- Ti3Pt2NiSi3 (space group Imm2): SevenNet-l3i5 (machine-learned potential) volume 16.1 Å³/atom
- V2S5 (space group P2_1/m), uniaxially strained by +1% along [010]: rev-vdW-DF2 volume 20.0 Å³/atom